DFT results

According to r²SCAN, Co2Ge2TiZr3 (space group Pm) has an average distance from Zr to its 7 nearest neighbors of 2.758 Å and an average distance from Ti to its 7 nearest neighbors of 2.720 Å.